Calculated properties

When antifluorite K2Se (at 300 K) is calculated with r2SCAN+rVV10, the median free path (heat carriers) is 14 nm, the median speed (heat carriers) is 1.9 km/s and the median lifetime (heat carriers) is 6.6 ps.
When Cu2Sb-type MnAlGe [P4/nmm] (at 300 K) is calculated with r²SCAN, the median free path (heat carriers) is 34 nm, the median speed (heat carriers) is 3.2 km/s and the median lifetime (heat carriers) is 10 ps.
We ran r²SCAN on β-MoNi4 (at 300 K) and found that its median free path (heat carriers) is 15 nm, its median speed (heat carriers) is 2.6 km/s and its median lifetime (heat carriers) is 6.8 ps.
When CoMnTeO6 [P42nm] (at 600 K) is calculated with r2SCAN+U, the median free path (heat carriers) is 33 nm, the median speed (heat carriers) is 3.9 km/s and the median lifetime (heat carriers) is 7.7 ps.
When Ag2NiRhF8 [P2/m] (at 300 K) is calculated with r2SCAN+U, the median free path (heat carriers) is 3.6 nm, the median speed (heat carriers) is 2.1 km/s and the median lifetime (heat carriers) is 1.7 ps.
We ran r2SCAN+rVV10 on ZnSiSb2 [I-42d] (at 300 K) and found that its median free path (heat carriers) is 450 nm, its median speed (heat carriers) is 2.3 km/s and its median lifetime (heat carriers) is 180 ps.
When Ca3SnH2 [Cmcm] (at 300 K) is calculated with r²SCAN, the median free path (heat carriers) is 26 nm, the median speed (heat carriers) is 2.4 km/s and the median lifetime (heat carriers) is 9.0 ps.
We ran r2SCAN+rVV10 on AlIrBr6 [C2] (at 300 K) and found that its median free path (heat carriers) is 46 nm, its median speed (heat carriers) is 1.8 km/s and its median lifetime (heat carriers) is 23 ps.
We ran r2SCAN+rVV10 on BiMnSe2I [C2/m] (at 300 K) and found that its median free path (heat carriers) is 11 nm, its median speed (heat carriers) is 1.4 km/s and its median lifetime (heat carriers) is 7.9 ps.
When NiGa(BO3)2 [P-1] (at 600 K) is calculated with r2SCAN+U, the median free path (heat carriers) is 15 nm, the median speed (heat carriers) is 4.2 km/s and the median lifetime (heat carriers) is 2.9 ps.
We ran r2SCAN+rVV10 on gamma-In2Se3 (at 600 K) and found that its median free path (heat carriers) is 30 nm, its median speed (heat carriers) is 1.5 km/s and its median lifetime (heat carriers) is 18 ps.
We ran r2SCAN+rVV10 on BiAlSe [P21/m] (at 300 K) and found that its median free path (heat carriers) is 25 nm, its median speed (heat carriers) is 1.5 km/s and its median lifetime (heat carriers) is 22 ps.